Relaxed structures from a DFT study of AlH3(N(CH3)3) adsorbed on Ir(111) precovered with 1.9 hfac per nm²

They can include metastable forms and reference structures, such as a clean host or a free molecule. Learned potentials proposed many of the starting structures, and made any amorphous part.

A slab (AlC18F18H15Ir150NO6), relaxed in rev-vdW-DF2 with the first 100 atoms held:
209
Lattice="13.643 0 0 -6.8215 11.8152 0 0 0 30" pbc="T T F"
Ir 1.364 0.788 6
Ir 4.093 0.788 6
Ir 6.821 0.788 6
Ir 9.55 0.788 6
Ir 12.279 0.788 6
Ir 0 3.151 6
Ir 2.729 3.151 6
Ir 5.457 3.151 6
Ir 8.186 3.151 6
Ir 10.914 3.151 6
Ir -1.364 5.514 6
Ir 1.364 5.514 6
Ir 4.093 5.514 6
Ir 6.822 5.514 6
Ir 9.55 5.514 6
Ir -2.729 7.877 6
Ir 0 7.877 6
Ir 2.729 7.877 6
Ir 5.457 7.877 6
Ir 8.186 7.877 6
Ir -4.093 10.24 6
Ir -1.364 10.24 6
Ir 1.364 10.24 6
Ir 4.093 10.24 6
Ir 6.822 10.24 6
Ir 0 0 8.228
Ir 2.729 0 8.228
Ir 5.457 0 8.228
Ir 8.186 0 8.228
Ir 10.914 0 8.228
Ir -1.364 2.363 8.228
Ir 1.364 2.363 8.228
Ir 4.093 2.363 8.228
Ir 6.822 2.363 8.228
Ir 9.55 2.363 8.228
Ir -2.729 4.726 8.228
Ir 0 4.726 8.228
Ir 2.729 4.726 8.228
Ir 5.457 4.726 8.228
Ir 8.186 4.726 8.228
Ir -4.093 7.089 8.228
Ir -1.364 7.089 8.228
Ir 1.364 7.089 8.228
Ir 4.093 7.089 8.228
Ir 6.821 7.089 8.228
Ir -5.457 9.452 8.228
Ir -2.729 9.452 8.228
Ir 0 9.452 8.228
Ir 2.729 9.452 8.228
Ir 5.457 9.452 8.228
Ir 0 1.575 10.456
Ir 2.729 1.575 10.456
Ir 5.457 1.575 10.456
Ir 8.186 1.575 10.456
Ir 10.914 1.575 10.456
Ir -1.364 3.938 10.456
Ir 1.364 3.938 10.456
Ir 4.093 3.938 10.456
Ir 6.822 3.938 10.456
Ir 9.55 3.938 10.456
Ir -2.729 6.301 10.456
Ir 0 6.301 10.456
Ir 2.729 6.301 10.456
Ir 5.457 6.301 10.456
Ir 8.186 6.301 10.456
Ir -4.093 8.665 10.456
Ir -1.364 8.665 10.456
Ir 1.364 8.665 10.456
Ir 4.093 8.665 10.456
Ir 6.821 8.665 10.456
Ir -5.457 11.027 10.456
Ir -2.729 11.027 10.456
Ir 0 11.027 10.456
Ir 2.729 11.027 10.456
Ir 5.457 11.027 10.456
Ir 1.364 0.788 12.684
Ir 4.093 0.788 12.684
Ir 6.821 0.788 12.684
Ir 9.55 0.788 12.684
Ir 12.279 0.788 12.684
Ir 0 3.151 12.684
Ir 2.729 3.151 12.684
Ir 5.457 3.151 12.684
Ir 8.186 3.151 12.684
Ir 10.914 3.151 12.684
Ir -1.364 5.514 12.684
Ir 1.364 5.514 12.684
Ir 4.093 5.514 12.684
Ir 6.822 5.514 12.684
Ir 9.55 5.514 12.684
Ir -2.729 7.877 12.684
Ir 0 7.877 12.684
Ir 2.729 7.877 12.684
Ir 5.457 7.877 12.684
Ir 8.186 7.877 12.684
Ir -4.093 10.24 12.684
Ir -1.364 10.24 12.684
Ir 1.364 10.24 12.684
Ir 4.093 10.24 12.684
Ir 6.822 10.24 12.684
Ir -0.001 0.004 14.925
Ir 10.917 0.006 14.893
Ir 1.365 2.374 14.921
Ir 4.114 2.359 14.926
Ir 6.805 2.368 14.908
Ir 9.559 2.353 14.898
Ir -2.716 4.726 14.9
Ir -0.008 4.72 14.907
Ir 2.729 4.715 14.921
Ir 5.459 4.73 14.922
Ir 8.179 4.728 14.894
Ir -4.084 7.081 14.912
Ir -1.358 7.079 14.944
Ir 1.354 7.076 14.907
Ir 4.098 7.082 14.899
Ir 6.811 7.086 14.898
Ir -0.02 9.446 14.916
Ir 2.723 9.447 14.885
Ir -5.458 9.471 14.899
Ir -2.721 9.452 14.904
Ir 5.457 9.464 14.887
Ir -4.095 11.81 14.925
Ir -1.369 11.807 14.9
Ir 1.349 11.807 14.893
Ir -1.363 2.36 14.956
Ir 2.732 1.565 17.045
Ir 8.209 1.567 17.033
Ir 9.559 3.937 17.037
Ir -4.131 8.666 17.043
Ir 2.704 10.996 17.049
Ir 5.487 1.573 17.099
Ir 10.885 1.563 17.121
Ir 1.381 3.947 17.097
Ir -2.753 6.325 17.12
Ir 2.734 6.349 17.056
Ir 8.196 6.329 17.061
Ir -1.337 8.654 17.124
Ir 1.372 8.669 17.071
Ir 4.074 8.702 17.06
Ir 6.829 8.694 17.061
Ir -2.731 11.002 17.143
Ir 0.018 1.557 17.155
Ir 4.036 3.905 17.177
Ir 6.927 3.916 17.187
Ir -1.391 3.955 17.165
Ir 0.044 6.279 17.22
Ir 5.455 6.424 17.209
Ir -5.452 11.015 17.155
Ir 0.018 11.046 17.198
Ir 5.432 11.029 17.171
H 3.833 3.699 18.802
H 7.183 3.714 18.798
H 5.43 6.746 18.815
Al 5.481 4.738 18.95
C 12.073 0.107 19.09
O 10.98 0.953 19.055
O 5.886 1.204 19.054
O 1.251 4.407 19.05
C 0.209 5.31 19.139
C -0.735 11.653 19.108
C -0.329 1.034 19.232
C -1.113 4.479 19.248
O -2.908 6.101 19.208
O -1.69 8.647 19.19
C -2.15 11.007 19.223
O -5.278 11.336 19.279
C 0.897 0.497 19.748
C -2.225 9.655 19.719
H -0.646 1.91 19.802
C -2.286 5.158 19.757
H -2.793 11.684 19.791
H -0.896 3.599 19.865
F 8.16 0.268 20.23
F 1.579 6.995 20.186
F 3.886 10.285 20.204
C 5.055 10.952 20.271
C 0.191 11.381 20.306
C 0.529 6.16 20.385
F 6.049 10.028 20.362
F 0.503 10.073 20.448
F -4.263 8.831 20.621
F 9.879 3.618 20.78
F -0.51 6.898 20.812
F 2.827 1.405 20.854
N 5.501 4.78 20.905
C 1.504 1.127 21.027
H 5.108 2.685 21.039
H 3.391 4.476 21.035
H 7.514 5.479 20.973
H 3.901 6.189 20.978
H 6.269 6.768 21.019
C -3.053 9.328 20.986
H 6.835 3.125 21.105
C 10.713 4.657 21.067
F 0.905 2.281 21.377
C 5.828 3.415 21.43
C 4.144 5.196 21.38
F 0.88 5.348 21.433
C 6.53 5.76 21.37
F 5.058 11.639 21.451
F -0.429 11.764 21.471
F 9.977 5.616 21.662
F -2.442 8.405 21.749
F -3.262 10.419 21.747
F -2.014 4.217 21.951
F 1.39 0.271 22.061
H 5.783 3.434 22.529
H 4.141 5.235 22.48
H 6.566 5.752 22.471

A slab (AlC18F18H15Ir150NO6), relaxed in rev-vdW-DF2 with the first 100 atoms held:
209
Lattice="13.643 0 0 -6.8215 11.8152 0 0 0 30" pbc="T T F"
Ir 1.364 0.788 6
Ir 4.093 0.788 6
Ir 6.821 0.788 6
Ir 9.55 0.788 6
Ir 12.279 0.788 6
Ir 0 3.151 6
Ir 2.729 3.151 6
Ir 5.457 3.151 6
Ir 8.186 3.151 6
Ir 10.914 3.151 6
Ir -1.364 5.514 6
Ir 1.364 5.514 6
Ir 4.093 5.514 6
Ir 6.822 5.514 6
Ir 9.55 5.514 6
Ir -2.729 7.877 6
Ir 0 7.877 6
Ir 2.729 7.877 6
Ir 5.457 7.877 6
Ir 8.186 7.877 6
Ir -4.093 10.24 6
Ir -1.364 10.24 6
Ir 1.364 10.24 6
Ir 4.093 10.24 6
Ir 6.822 10.24 6
Ir 0 0 8.228
Ir 2.729 0 8.228
Ir 5.457 0 8.228
Ir 8.186 0 8.228
Ir 10.914 0 8.228
Ir -1.364 2.363 8.228
Ir 1.364 2.363 8.228
Ir 4.093 2.363 8.228
Ir 6.822 2.363 8.228
Ir 9.55 2.363 8.228
Ir -2.729 4.726 8.228
Ir 0 4.726 8.228
Ir 2.729 4.726 8.228
Ir 5.457 4.726 8.228
Ir 8.186 4.726 8.228
Ir -4.093 7.089 8.228
Ir -1.364 7.089 8.228
Ir 1.364 7.089 8.228
Ir 4.093 7.089 8.228
Ir 6.821 7.089 8.228
Ir -5.457 9.452 8.228
Ir -2.729 9.452 8.228
Ir 0 9.452 8.228
Ir 2.729 9.452 8.228
Ir 5.457 9.452 8.228
Ir 0 1.575 10.456
Ir 2.729 1.575 10.456
Ir 5.457 1.575 10.456
Ir 8.186 1.575 10.456
Ir 10.914 1.575 10.456
Ir -1.364 3.938 10.456
Ir 1.364 3.938 10.456
Ir 4.093 3.938 10.456
Ir 6.822 3.938 10.456
Ir 9.55 3.938 10.456
Ir -2.729 6.301 10.456
Ir 0 6.301 10.456
Ir 2.729 6.301 10.456
Ir 5.457 6.301 10.456
Ir 8.186 6.301 10.456
Ir -4.093 8.665 10.456
Ir -1.364 8.665 10.456
Ir 1.364 8.665 10.456
Ir 4.093 8.665 10.456
Ir 6.821 8.665 10.456
Ir -5.457 11.027 10.456
Ir -2.729 11.027 10.456
Ir 0 11.027 10.456
Ir 2.729 11.027 10.456
Ir 5.457 11.027 10.456
Ir 1.364 0.788 12.684
Ir 4.093 0.788 12.684
Ir 6.821 0.788 12.684
Ir 9.55 0.788 12.684
Ir 12.279 0.788 12.684
Ir 0 3.151 12.684
Ir 2.729 3.151 12.684
Ir 5.457 3.151 12.684
Ir 8.186 3.151 12.684
Ir 10.914 3.151 12.684
Ir -1.364 5.514 12.684
Ir 1.364 5.514 12.684
Ir 4.093 5.514 12.684
Ir 6.822 5.514 12.684
Ir 9.55 5.514 12.684
Ir -2.729 7.877 12.684
Ir 0 7.877 12.684
Ir 2.729 7.877 12.684
Ir 5.457 7.877 12.684
Ir 8.186 7.877 12.684
Ir -4.093 10.24 12.684
Ir -1.364 10.24 12.684
Ir 1.364 10.24 12.684
Ir 4.093 10.24 12.684
Ir 6.822 10.24 12.684
Ir 0.008 0.013 14.928
Ir 10.906 0.011 14.935
Ir -1.353 2.366 14.893
Ir 1.362 2.373 14.908
Ir 4.098 2.368 14.905
Ir 6.807 2.37 14.893
Ir 9.561 2.351 14.895
Ir -2.719 4.717 14.884
Ir 2.733 4.717 14.933
Ir 5.458 4.729 14.918
Ir 8.172 4.736 14.918
Ir -1.362 7.088 14.869
Ir 1.375 7.085 14.892
Ir 4.1 7.085 14.891
Ir 6.829 7.086 14.94
Ir 9.539 7.09 14.895
Ir -2.722 9.438 14.926
Ir -5.449 9.458 14.922
Ir 0.003 9.458 14.897
Ir 2.732 9.482 14.902
Ir 5.464 9.455 14.891
Ir -4.098 11.807 14.908
Ir -1.34 11.8 14.941
Ir 1.356 11.809 14.898
Ir 0.007 4.742 14.959
Ir 8.162 1.57 17.035
Ir 9.551 3.942 17.03
Ir -2.729 6.273 17.035
Ir 5.441 11.029 17.045
Ir 2.74 1.546 17.06
Ir 5.447 1.541 17.081
Ir 10.877 1.576 17.104
Ir 1.352 3.973 17.127
Ir -0.038 6.323 17.114
Ir 2.735 6.317 17.054
Ir 8.216 6.304 17.102
Ir -1.426 8.62 17.08
Ir 1.404 8.632 17.092
Ir 4.08 8.686 17.052
Ir -2.736 11.018 17.073
Ir 2.725 11.013 17.127
Ir 0.005 1.594 17.157
Ir -1.415 3.926 17.184
Ir 4.032 3.881 17.198
Ir 6.891 3.876 17.192
Ir 5.431 6.405 17.183
Ir -4.108 8.655 17.198
Ir 6.806 8.724 17.154
Ir -5.448 11.053 17.156
Ir -0.016 11.008 17.343
H 3.849 3.748 18.833
H 7.209 3.766 18.801
H 5.368 6.675 18.804
O -0.508 7.723 18.825
O 10.973 2.121 19.042
Al 5.498 4.746 18.966
C 0.619 8.574 19.021
C -1.611 2.999 19.101
O 8.579 6.678 19.064
C 8.794 8.046 19.104
O 2.336 11.086 19.131
C -0.31 2.128 19.231
O 1.452 3.774 19.237
C 7.38 8.694 19.226
C 0.132 9.979 19.248
O -5.8 11.054 19.283
C 1.008 11.123 19.312
H -0.562 1.239 19.816
C 0.837 2.815 19.771
H 6.734 8.007 19.779
C 7.288 10.028 19.757
H -0.808 10.052 19.808
F 8.005 1.583 20.072
F 1.622 6.661 20.07
F 10.569 4.571 20.164
C 1.427 8 20.194
C 7.436 0.379 20.329
C -1.881 3.947 20.285
F -2.845 7.561 20.33
C -3.943 8.328 20.318
F 2.644 8.571 20.338
F 6.092 0.567 20.41
F -0.926 4.898 20.424
F -3.552 9.625 20.4
F 5.508 11.214 20.823
F 2.491 1.54 20.893
N 5.53 4.819 20.931
H 3.445 5.261 21.008
H 4.517 6.697 21.004
C 6.457 10.28 21.039
C 1.44 2.377 21.123
H 4.47 2.968 21.055
H 7.662 4.782 21.063
H 6.945 6.412 21.071
H 6.25 2.847 21.208
C 6.822 5.386 21.431
C 4.389 5.675 21.384
F 0.759 8.188 21.366
F 11.728 3.251 21.457
C 5.368 3.437 21.474
F -4.631 8.062 21.482
F 5.827 9.159 21.473
F 7.857 0.005 21.564
F 1.918 3.443 21.81
F 0.564 1.738 21.908
F 7.26 10.709 22.034
H 6.81 5.379 22.532
H 4.368 5.694 22.485
H 5.276 3.489 22.57

A slab (AlC18F18H15Ir150NO6), relaxed in rev-vdW-DF2 with the first 100 atoms held:
209
Lattice="13.643 0 0 -6.8215 11.8152 0 0 0 30" pbc="T T F"
Ir 1.364 0.788 6
Ir 4.093 0.788 6
Ir 6.821 0.788 6
Ir 9.55 0.788 6
Ir 12.279 0.788 6
Ir 0 3.151 6
Ir 2.729 3.151 6
Ir 5.457 3.151 6
Ir 8.186 3.151 6
Ir 10.914 3.151 6
Ir -1.364 5.514 6
Ir 1.364 5.514 6
Ir 4.093 5.514 6
Ir 6.822 5.514 6
Ir 9.55 5.514 6
Ir -2.729 7.877 6
Ir 0 7.877 6
Ir 2.729 7.877 6
Ir 5.457 7.877 6
Ir 8.186 7.877 6
Ir -4.093 10.24 6
Ir -1.364 10.24 6
Ir 1.364 10.24 6
Ir 4.093 10.24 6
Ir 6.822 10.24 6
Ir 0 0 8.228
Ir 2.729 0 8.228
Ir 5.457 0 8.228
Ir 8.186 0 8.228
Ir 10.914 0 8.228
Ir -1.364 2.363 8.228
Ir 1.364 2.363 8.228
Ir 4.093 2.363 8.228
Ir 6.822 2.363 8.228
Ir 9.55 2.363 8.228
Ir -2.729 4.726 8.228
Ir 0 4.726 8.228
Ir 2.729 4.726 8.228
Ir 5.457 4.726 8.228
Ir 8.186 4.726 8.228
Ir -4.093 7.089 8.228
Ir -1.364 7.089 8.228
Ir 1.364 7.089 8.228
Ir 4.093 7.089 8.228
Ir 6.821 7.089 8.228
Ir -5.457 9.452 8.228
Ir -2.729 9.452 8.228
Ir 0 9.452 8.228
Ir 2.729 9.452 8.228
Ir 5.457 9.452 8.228
Ir 0 1.575 10.456
Ir 2.729 1.575 10.456
Ir 5.457 1.575 10.456
Ir 8.186 1.575 10.456
Ir 10.914 1.575 10.456
Ir -1.364 3.938 10.456
Ir 1.364 3.938 10.456
Ir 4.093 3.938 10.456
Ir 6.822 3.938 10.456
Ir 9.55 3.938 10.456
Ir -2.729 6.301 10.456
Ir 0 6.301 10.456
Ir 2.729 6.301 10.456
Ir 5.457 6.301 10.456
Ir 8.186 6.301 10.456
Ir -4.093 8.665 10.456
Ir -1.364 8.665 10.456
Ir 1.364 8.665 10.456
Ir 4.093 8.665 10.456
Ir 6.821 8.665 10.456
Ir -5.457 11.027 10.456
Ir -2.729 11.027 10.456
Ir 0 11.027 10.456
Ir 2.729 11.027 10.456
Ir 5.457 11.027 10.456
Ir 1.364 0.788 12.684
Ir 4.093 0.788 12.684
Ir 6.821 0.788 12.684
Ir 9.55 0.788 12.684
Ir 12.279 0.788 12.684
Ir 0 3.151 12.684
Ir 2.729 3.151 12.684
Ir 5.457 3.151 12.684
Ir 8.186 3.151 12.684
Ir 10.914 3.151 12.684
Ir -1.364 5.514 12.684
Ir 1.364 5.514 12.684
Ir 4.093 5.514 12.684
Ir 6.822 5.514 12.684
Ir 9.55 5.514 12.684
Ir -2.729 7.877 12.684
Ir 0 7.877 12.684
Ir 2.729 7.877 12.684
Ir 5.457 7.877 12.684
Ir 8.186 7.877 12.684
Ir -4.093 10.24 12.684
Ir -1.364 10.24 12.684
Ir 1.364 10.24 12.684
Ir 4.093 10.24 12.684
Ir 6.822 10.24 12.684
Ir -0.002 0.015 14.893
Ir -1.359 2.356 14.924
Ir 1.372 2.366 14.882
Ir 4.114 2.361 14.927
Ir 6.805 2.357 14.909
Ir 9.555 2.356 14.902
Ir -2.716 4.72 14.884
Ir 0.01 4.71 14.923
Ir 2.74 4.729 14.948
Ir 5.458 4.73 14.927
Ir 8.175 4.727 14.886
Ir -1.356 7.103 14.904
Ir 1.379 7.089 14.925
Ir 4.089 7.088 14.937
Ir 6.809 7.08 14.898
Ir 9.546 7.089 14.888
Ir 2.72 9.444 14.901
Ir 5.441 9.449 14.898
Ir -2.714 9.454 14.896
Ir 8.175 9.458 14.879
Ir -4.084 11.814 14.898
Ir -1.362 11.801 14.909
Ir 1.361 11.793 14.935
Ir 4.077 11.81 14.925
Ir 0.003 9.454 14.957
Ir 2.716 1.529 17.043
Ir 8.196 1.572 17.043
Ir 9.569 3.984 17.037
Ir -4.132 8.657 17.05
Ir 5.478 1.573 17.086
Ir 10.924 1.579 17.125
Ir 1.353 3.927 17.096
Ir -2.74 6.3 17.057
Ir -0.034 6.298 17.057
Ir 2.732 6.306 17.117
Ir 8.218 6.327 17.067
Ir -1.363 8.636 17.128
Ir 6.845 8.696 17.065
Ir -5.468 11.03 17.058
Ir -2.781 10.989 17.14
Ir 5.496 11.048 17.056
Ir 2.737 11.057 17.105
Ir 0.013 1.583 17.206
Ir 4.03 3.884 17.173
Ir 6.934 3.909 17.181
Ir -1.397 3.953 17.171
Ir 5.484 6.405 17.192
Ir 1.356 8.643 17.17
Ir 4.104 8.724 17.19
Ir -0.027 11.055 17.246
H 3.823 3.722 18.809
H 7.238 3.697 18.77
H 5.479 6.652 18.816
O 5.714 1.216 19.046
Al 5.492 4.703 18.961
O 3.146 10.69 19.03
C 0.175 2.552 19.115
O 1.24 3.428 19.052
C 3.385 9.334 19.108
O 10.739 1.817 19.213
O 2.519 6.265 19.211
O -1.728 8.643 19.213
C 1.995 8.622 19.248
C -2.288 10.995 19.235
C -0.891 11.666 19.162
C -1.107 3.434 19.255
C 11.331 2.794 19.736
C 1.975 7.27 19.747
C -2.371 9.622 19.677
H -0.857 4.328 19.844
H 1.346 9.265 19.84
H -2.981 11.646 19.787
F 1.598 0.931 20.176
F 5.519 9.731 20.15
C 0.438 1.619 20.312
C 4.306 9.18 20.33
F 7.925 0.267 20.444
F 13.09 0.722 20.509
C -0.115 11.521 20.486
F 4.518 7.86 20.66
F -4.537 9.827 20.661
H 7.119 2.999 20.794
F 10.305 4.665 20.777
H 7.718 5.377 20.786
F -0.124 7.059 20.841
N 5.73 4.621 20.917
C -3.314 9.283 20.856
F 0.019 10.231 20.895
H 5.413 2.523 20.986
C 10.662 3.369 21.003
F -3.464 7.956 21.012
H 6.462 6.624 21.079
C 1.208 6.962 21.054
F 9.551 2.691 21.341
C 6.176 3.245 21.294
H 3.684 4.176 21.301
C 6.785 5.605 21.32
H 4.107 5.908 21.421
F 3.757 9.751 21.428
F 6.019 0.323 21.502
F 0.554 2.345 21.462
F 1.463 5.718 21.505
C 4.446 4.893 21.634
F 1.54 7.836 22.031
F -2.817 9.791 22.011
F 11.504 3.357 22.055
H 6.317 3.204 22.385
H 6.958 5.518 22.404
H 4.611 4.779 22.716

A slab (AlC18F18H15Ir150NO6), relaxed in rev-vdW-DF2 with the first 100 atoms held:
209
Lattice="13.643 0 0 -6.8215 11.8152 0 0 0 35" pbc="T T F"
Ir 1.364 0.788 6
Ir 4.093 0.788 6
Ir 6.821 0.788 6
Ir 9.55 0.788 6
Ir 12.279 0.788 6
Ir 0 3.151 6
Ir 2.729 3.151 6
Ir 5.457 3.151 6
Ir 8.186 3.151 6
Ir 10.914 3.151 6
Ir -1.364 5.514 6
Ir 1.364 5.514 6
Ir 4.093 5.514 6
Ir 6.822 5.514 6
Ir 9.55 5.514 6
Ir -2.729 7.877 6
Ir 0 7.877 6
Ir 2.729 7.877 6
Ir 5.457 7.877 6
Ir 8.186 7.877 6
Ir -4.093 10.24 6
Ir -1.364 10.24 6
Ir 1.364 10.24 6
Ir 4.093 10.24 6
Ir 6.822 10.24 6
Ir 0 0 8.228
Ir 2.729 0 8.228
Ir 5.457 0 8.228
Ir 8.186 0 8.228
Ir 10.914 0 8.228
Ir -1.364 2.363 8.228
Ir 1.364 2.363 8.228
Ir 4.093 2.363 8.228
Ir 6.822 2.363 8.228
Ir 9.55 2.363 8.228
Ir -2.729 4.726 8.228
Ir 0 4.726 8.228
Ir 2.729 4.726 8.228
Ir 5.457 4.726 8.228
Ir 8.186 4.726 8.228
Ir -4.093 7.089 8.228
Ir -1.364 7.089 8.228
Ir 1.364 7.089 8.228
Ir 4.093 7.089 8.228
Ir 6.821 7.089 8.228
Ir -5.457 9.452 8.228
Ir -2.729 9.452 8.228
Ir 0 9.452 8.228
Ir 2.729 9.452 8.228
Ir 5.457 9.452 8.228
Ir 0 1.575 10.456
Ir 2.729 1.575 10.456
Ir 5.457 1.575 10.456
Ir 8.186 1.575 10.456
Ir 10.914 1.575 10.456
Ir -1.364 3.938 10.456
Ir 1.364 3.938 10.456
Ir 4.093 3.938 10.456
Ir 6.822 3.938 10.456
Ir 9.55 3.938 10.456
Ir -2.729 6.301 10.456
Ir 0 6.301 10.456
Ir 2.729 6.301 10.456
Ir 5.457 6.301 10.456
Ir 8.186 6.301 10.456
Ir -4.093 8.665 10.456
Ir -1.364 8.665 10.456
Ir 1.364 8.665 10.456
Ir 4.093 8.665 10.456
Ir 6.821 8.665 10.456
Ir -5.457 11.027 10.456
Ir -2.729 11.027 10.456
Ir 0 11.027 10.456
Ir 2.729 11.027 10.456
Ir 5.457 11.027 10.456
Ir 1.364 0.788 12.684
Ir 4.093 0.788 12.684
Ir 6.821 0.788 12.684
Ir 9.55 0.788 12.684
Ir 12.279 0.788 12.684
Ir 0 3.151 12.684
Ir 2.729 3.151 12.684
Ir 5.457 3.151 12.684
Ir 8.186 3.151 12.684
Ir 10.914 3.151 12.684
Ir -1.364 5.514 12.684
Ir 1.364 5.514 12.684
Ir 4.093 5.514 12.684
Ir 6.822 5.514 12.684
Ir 9.55 5.514 12.684
Ir -2.729 7.877 12.684
Ir 0 7.877 12.684
Ir 2.729 7.877 12.684
Ir 5.457 7.877 12.684
Ir 8.186 7.877 12.684
Ir -4.093 10.24 12.684
Ir -1.364 10.24 12.684
Ir 1.364 10.24 12.684
Ir 4.093 10.24 12.684
Ir 6.822 10.24 12.684
Ir 2.732 0.004 14.881
Ir 5.47 0.002 14.879
Ir 13.64 0.002 14.884
Ir 1.36 2.374 14.894
Ir 4.102 2.37 14.889
Ir 9.547 2.353 14.904
Ir 12.276 2.363 14.894
Ir -0.027 4.726 14.943
Ir 2.727 4.743 14.91
Ir 5.469 4.726 14.916
Ir 10.907 4.724 14.879
Ir -1.359 7.092 14.892
Ir 1.365 7.079 14.925
Ir 4.095 7.075 14.93
Ir 6.82 7.077 14.896
Ir 9.536 7.083 14.898
Ir -2.721 9.447 14.909
Ir 0.005 9.435 14.927
Ir 5.47 9.439 14.916
Ir 8.172 9.445 14.9
Ir 2.73 9.456 14.931
Ir 1.371 11.813 14.905
Ir 4.067 11.8 14.908
Ir 6.852 2.355 14.964
Ir 8.182 4.711 14.952
Ir -2.738 6.323 17.043
Ir -4.079 8.702 17.043
Ir 0.031 1.574 17.065
Ir 2.734 1.583 17.086
Ir 5.426 1.56 17.076
Ir 10.972 1.552 17.104
Ir 1.358 3.927 17.075
Ir 4.063 3.911 17.062
Ir 6.828 3.921 17.128
Ir -1.383 3.96 17.12
Ir 9.574 4.003 17.085
Ir 1.391 8.645 17.14
Ir -1.383 8.684 17.117
Ir 4.121 8.68 17.053
Ir 6.844 8.722 17.128
Ir -0.043 11.041 17.053
Ir 2.75 11.02 17.129
Ir 5.478 11.047 17.06
Ir -5.445 11.067 17.066
Ir -2.743 11.055 17.064
Ir -0.018 6.324 17.194
Ir 2.735 6.282 17.15
Ir 5.463 6.291 17.159
Ir 8.191 6.354 17.174
Ir 8.188 1.549 17.31
O 10.716 3.639 18.842
C 10.568 2.239 19.038
C 7.494 6.967 19.1
C -0.176 7.28 19.109
O -1.249 8.135 19.055
O 7.285 8.326 19.052
O 2.463 11.29 19.132
O 6.582 3.94 19.201
C 6.078 6.29 19.225
C 1.103 8.182 19.217
C 8.571 0.594 19.318
C 9.107 1.926 19.252
O 2.9 6.58 19.256
H 8.547 2.697 19.795
C 6.106 4.952 19.774
H 5.444 6.958 19.818
C 2.273 7.543 19.769
H 0.838 9.087 19.771
F -0.147 11.069 19.934
F -0.905 2.313 20.061
F -4.034 7.383 20.14
C 11.482 1.828 20.209
F -1.584 5.715 20.248
C 7.396 0.358 20.281
C -0.389 6.325 20.304
C 8.458 6.698 20.272
F 11.571 0.49 20.353
F 6.54 1.39 20.353
F 0.569 5.369 20.377
F 8.763 5.383 20.401
F 4.132 8.453 20.937
F 4.307 4.056 21.011
C 2.853 8.032 21.122
C 5.518 4.642 21.173
F 10.991 2.333 21.37
F 7.891 7.086 21.45
F 7.887 0.134 21.52
F -0.339 7.027 21.47
F 2.155 9.054 21.638
F 6.315 3.799 21.848
F 5.356 5.754 21.908
F 2.861 7.024 22.01
H -5.769 10.632 22.54
H -4.187 8.785 22.865
H 7.046 8.51 23.448
C -5.561 10.968 23.571
H -4.722 11.675 23.565
C -4.009 9.134 23.895
H -3.169 9.841 23.903
H -6.448 11.469 23.979
N -5.216 9.81 24.431
H -3.761 8.279 24.536
C 7.288 8.86 24.466
H 6.414 9.365 24.898
H 7.554 8.003 25.096
H -3.597 11.464 26.065
Al -4.831 10.464 26.346
H -6.246 11.146 26.708
H -4.486 9.066 27.067
